Computed values

Within G0W0+BSE, a sheet of ZrSn2S6 (space group P-31m) (1 layer) is found to have an exciton binding energy (lowest direct state) of 0.737 eV and an excitation energy of the lowest-lying bright excitonic state of 1.780 eV.

A neutral Al-on-Ru antisite (next to 6 Al and 3 U) in URuAl (space group P-62m) (27-atom cell) was studied in PBEsol, where its average outward breathing displacement of the defect's nearest neighbours equals 0.068 Å and its largest displacement magnitude among host-lattice atoms equals 0.107 Å.

Within PBEsol, NbNi$_2$ (space group I4/mmm, #139) (remark: without LO-TO splitting) is found to have a highest phonon wavenumber at q = 0 (without LO–TO splitting) of 243 cm⁻¹.

Within vdW-DF3-opt1, a Ti-on-Sc substitution in ScIn$_2$AlN$_4$ (space group Amm2, #38) (1/4 substitution) (remark: doubtful: it includes the strain energy of another functional's geometry) is found to have a substitution energy of 0.7 eV.

Within PBEsol, neutral antisite La on the Zn sublattice in La$_4$Zn$_2$In (space group R$\bar{3}$m, #166) (28-site supercell) is found to have an average outward breathing displacement of the defect's nearest neighbours of 0.093 Å and a largest displacement magnitude among host-lattice atoms of 0.310 Å.

Within PBEsol, neutral antisite As on the Cu sublattice in UCu$_2$As$_2$ (space group P$\bar{3}$m1, #164) (30-site supercell) is found to have an electronic DOS in a window of about ±0.4 eV centered on the Fermi energy of 1.091 states/eV per atom, a degree of spin polarisation around E$_F$ of 81.27 %, a M$_{tot}$ per cell of 12 μ_B and a maximum local spin moment of 1.792 μ_B.

Within PBEsol, a (001)-oriented surface of InNiO$_3$ (space group Pnma, #62) (t$_{film}$ = 5.1 Å) is found to have a net spin moment of 0.2 μ_B/atom.

YFePd$_6$ (space group P4/mmm, #123) was studied in optB88-vdW, where its electronic DOS in a window of about ±0.4 eV centered on the Fermi energy equals 0.727 states/eV per atom, its degree of spin polarisation around E$_F$ equals -17.91 % and its maximum local spin moment equals 3.276 μ_B.